Formula & Space group & Case & Functional & Remark & Result \\
\hline
La9InSn2 & P4/mmm & - & r2SCAN & - & heat of formation -0.5 eV per atom \\
rhombohedral Y₂Ni₆SiB & R3̄m & - & r2SCAN & - & boron 2p occupation number per atom 2.9; occupied B 2p band centre relative to E_F -4.51 eV \\
rhombohedral barium samarium bismuth oxide (Ba₂SmBiO₆) & R3̄ & - & r2SCAN & - & electron band mass 0.49 m_e \\
monoclinic sodium indium sulfide (Na₃InS₃) & C2/c & - & r2SCAN+rVV10 shifted to the HSE06 gap & - & index of refraction at 589 nm for light polarized 45° from the c-axis 2.01; refractive index along the b axis at 589 nm 2.08; refractive index at 589 nm for light polarized at 17° to a 2.10 \\
tetragonal Mg₅NiZn₄ intermetallic & P4/mmm & - & r2SCAN & - & plasma frequency ω_p 6.85 eV; RMS Fermi velocity 9.72 ×10⁵ m/s; ρ_0 × λ 10.8 ×10⁻¹⁶ Ω m²; lowest plasma frequency ω_p 6.04 eV; highest plasma frequency ω_p in any direction 7.22 eV; ρ × λ (best axis) 10.1 ×10⁻¹⁶ Ω m² \\
ScCoIn & Cmcm & - & r2SCAN & - & reflectance dip wavelength 630 nm; minimum reflectance of the dip 44 % \\
monoclinic nickel vanadium telluride (NiV₂Te₆) & C2/m & - & r2SCAN+rVV10 & - & normalized volume derivative of the magnetic moment, (V/M)(dM/dV) 1.90; bulk modulus 30.7 GPa \\
rhombohedral Li₃Mg₅GeSb₃ & R3m & 121Sb Mössbauer spectrum & r2SCAN & - & site-averaged isomer shift δ_IS (rel. to InSb) 1.90 mm/s \\
monoclinic potassium cadmium hafnium sulfide (K₂CdHfS₄) & P2/m & - & r2SCAN + spin-orbit coupling & - & valence-band spin-splitting energy 0.00 meV; α (VB spin splitting) 0.00 eV Å; energy separation of the spin-split conduction bands 0.00 meV; spin-splitting coefficient α for conduction electrons 0.00 eV Å \\
CaAgZn2F8 & I-4m2 & - & r2SCAN shifted to the HSE06 gap & - & RI at 589 nm (polarization ⊥ c) 1.83; refractive index along the c axis at 589 nm 1.58 \\
monoclinic rubidium bismuth plutonium sulfide (Rb₂BiPuS₄) & P2/m & - & r2SCAN+rVV10 & - & rubidium 4p occupation number per atom 6.0; band center ε_4p − E_VBM of occupied Rb states -11.41 eV; bismuth 6s occupation number per atom 2.0; band center ε_6s − E_VBM of occupied Bi states -10.43 eV; bismuth 6p occupation number per atom 2.1; plutonium 6d occupation number per atom 2.0 \\
triclinic lanthanum gold sulfide (La₃AuS₆) & P1̄ & - & HSE06 & - & theoretical smallest valence-to-conduction band separation at the same k-point 1.83 eV; bandgap calculated with spin–orbit coupling (SOC) 1.73 eV; theoretical min. direct gap (incl. SOC) 1.86 eV \\
hexagonal Y₃Mg₃PtGa₂ intermetallic & P6̄2m & - & r2SCAN & - & C11 120 GPa; C12 38.0 GPa; C13 54.8 GPa; C33 110 GPa; C44 61.3 GPa \\
Cs2TlNi2F7 & I4/mmm & - & r2SCAN+U shifted to the HSE06 gap & - & refractive index in the long-wavelength limit 1.67; high-frequency dielectric constant 2.79; refractive index at 589 nm 1.69; long-wavelength birefringence 0.004; 589 nm birefringence 0.006; Abbe value 50 \\
tetragonal barium silver telluride (BaAg₄Te₃) & P4/mmm & - & r2SCAN+rVV10 & - & E(VB) − E(VB−1) 0.00 eV \\
monoclinic tantalum iron boride (TaFe₂B₂) & P2₁/m & - & r2SCAN & - & heat of formation -0.4 eV per atom \\
BaMgIn2Ge & Imm2 & - & r2SCAN & - & absorptive part of the interband relative permittivity at 0.5 eV 52; absorptive part of the interband relative permittivity at 0.75 eV 28; absorptive part of the interband relative permittivity at 1 eV 23; absorptive part of the interband relative permittivity at 1.25 eV 23; absorptive part of the interband relative permittivity at 1.5 eV 23; absorptive part of the interband relative permittivity at 2 eV 21 \\
monoclinic VSe₄I & C2/c & - & r2SCAN+rVV10 & - & net spin moment with SOC 0.11 μB per formula unit \\
Sc8CoAl3 & P63mc & - & r2SCAN & - & volume 21 Å³ per atom \\
orthorhombic titanium zinc boride (Ti₃ZnB₄) & Pmmm & - & r2SCAN & metallic, and in good metals electrons carry most of the heat & κ_e (Wiedemann–Franz, 300 K) 43 W m-1 K-1; B/G 1.10; longitudinal wave speed c_L 9.29 km/s; transverse sound velocity 5.96 km/s; average sound velocity 6.54 km/s; Debye temperature (Θ_D) 901 K; minimal lattice thermal conductivity (k_min) 2.5 W m-1 K-1 \\
tetragonal C₁₄H₁₈Cl₂HgN₂ & P4̄b2 & - & r2SCAN+rVV10 & - & energy above the convex hull 165 meV per atom; cohesive energy 4.55 eV per atom; calculated density 2.13 g cm⁻³; formation energy per atom including spin-orbit coupling -0.150 eV per atom \\
hexagonal lanthanum palladium antimonide (La₂Pd₆Sb₃) & P6̄2m & - & r2SCAN & - & real part of the relative permittivity at 633 nm -0.93; ε_2 at 633 nm 20 \\
cubic beryllium carbide & Fm3̄m & - & r2SCAN + spin-orbit coupling & - & SOC-induced split-off energy of the valence band 0.009 eV; valence-band spin-splitting energy 0.00 meV; α (VB spin splitting) 0.00 eV Å; energy separation of the spin-split conduction bands 0.00 meV; spin-splitting coefficient α for conduction electrons 0.00 eV Å \\
tetragonal magnesium gold germanide (MgAu₆Ge) & P4/mmm & - & r2SCAN & - & volume 18 Å³ per atom \\